Computed values

[DFT-LDA] Au6GeBi2 (P-3m1), (0001) surface, 17.4 Å film: E_vac − E_F = 5.1 eV
[HSEsol] CaZnGa3 (I4mm), (100) surface, 4.1 Å film: electronic density of states near the Fermi level (within about 0.2 eV) = 0.374 states/eV per atom
[Hartree-Fock] monoclinic Y2O3 (C2/m), Ge substituting for O (site 3 of 5), 1 in 27 (remark: doubtful): calculated widest band gap in the vicinity of the Fermi level = 7.867 eV [experimental value: undoped Y2O3 (Ia-3): band gap = 5.6 eV (approximate value)]
[PET-OMAD-S (machine-learned potential)] ordered Mg₀.₂₅Cd₀.₂₅Zn₀.₂₅Hg₀.₂₅S (I4̄): B_0 = 62 GPa
[DFT (PBEsol)] ordered In₀.₆Ga₀.₄P (Cm), Al(In) (site 1 of 3), 1/9 substitution: calculated widest band gap in the vicinity of the Fermi level = 1.059 eV, calculated occupied-unoccupied gap = 1.059 eV
[HSE06 hybrid DFT] CaAg₂ZnF₈ (010) (C2/m), 6.9 Å thick layer: calculated direct band gap = 0.299 eV
[r2SCAN meta-GGA] Ba2TmNbO6 (Fm-3m), Cs substituting for Ba, 1 in 8 (remark: doubtful: the cells may be in different spin or electronic states, so their differences needn't come from the stated change): electronic density of states near the Fermi level (within about 0.4 eV) = 0.297 states/eV per atom
[r2SCAN meta-GGA] SrCF (010) (C2/m), 8.1 Å thick layer: calculated direct band gap = 3.736 eV
[r2SCAN meta-GGA] SnTe₅ (P2/m): formation energy from the elements = 0.0 eV per atom
[r²SCAN+SOC] MgRhPdZn (110) (F4̄3m), 4.3 Å thick layer: E_vac − E_F = 4.3 eV
[HSE06 hybrid DFT] Ti₂Rh (I4/mmm) (remark: doubtful: it includes the strain energy of another functional's geometry): formation energy from the elements = -0.8 eV per atom
[rVV10] HfNAt (Pmmn): m_h* (harmonic average over directions) = 0.264 m0, Hill shear modulus = 28.18 GPa, modulus of elasticity (Hill average) = 70.11 GPa, Poisson's ratio (Hill) = 0.244
[r2SCAN meta-GGA] ordered Hg₀.₄Zn₀.₆S (100) (Imm2), 3.9 Å thick layer: ionization potential = 6.2 eV
[r2SCAN meta-GGA] YZr₃Al₈ (R3m), Nb(Zr) (next to 12 Al and 4 Zr), 1/12 substitution: electronic density of states near the Fermi level (within about 0.4 eV) = 0.372 states/eV per atom
[DFT-LDA] Ca₂Pd₃Au (R3̄m), Ca(Au)[0], 24 atoms/cell: electronic density of states near the Fermi level (within about 0.4 eV) = 0.424 states/eV per atom
[HSE06 hybrid DFT] Ca₂RuIr₃Si₄ (P4̄m2), La(Ca), 1/8 substitution: electronic density of states near the Fermi level (within about 0.4 eV) = 0.324 states/eV per atom
[GFN1-xTB (tight binding)] ordered InAs₀.₄P₀.₄Sb₀.₂ (P1): mean atomic volume = 28 Å^3/atom
[HSE06 hybrid DFT] NiZn2Al6 (P31m), neutral Al vacancy (4-fold site), 27-atom cell, from the pure elements (remark: doubtful: it includes the strain energy of another functional's geometry): E_form = 1.2 eV
[DFT-LDA] rock-salt InP, Hf(In), Hf doping level: 6.25%: electronic density of states near the Fermi level (within about 0.4 eV) = 0.481 states/eV per atom
[r2SCAN meta-GGA] TaIr₄Al₅ (P4/mmm), Ga(Al) (site 2 of 3), 1/20 substitution: unit-cell edge length a = 2.956 Å, unit-cell parameter c = 16.06 Å, avg. dopant–NN distance (13 neighbors) = 2.822 Å, volumetric strain based on volume per atom = 0.011 %
[DFT (PBEsol)] Ag3MnP2O8 (P-1), neutral Ag vacancy (5-fold site), 42-atom cell, from the pure elements: E_form = -0.1 eV
[r2SCAN meta-GGA] Co₈Au (001) (I4/mmm), 5.3 Å thick layer: magnetic moment per atom = 1.7 Bohr magnetons per atom
[PBEsol+DMFT] HfVO4 (P2/c), (010) surface, 10.2 Å film: max. long-lived d moment (PM state) = 0.983 μ_B, max. d-shell μ_inst = 1.552 μ_B
[r2SCAN meta-GGA] TiPt4Pd3Si8 (Pm), neutral Si vacancy (site 2 of 8), 32-atom cell, from the pure elements: E_form = 0.9 eV